Calculated properties

Formula, System, Functional, Remark, Calculated dopant-induced band-gap change ΔEg between host-derived band edges [eV]
InAs (F-43m) with Be on 6.25% of the In sites (1.1×10²¹ cm⁻³), "periodic array of neutral dopants, at the undoped r2SCAN+rVV10 lattice, no spin-orbit coupling", HSE06 on r²SCAN geometries, this method missed its lab check, 0.032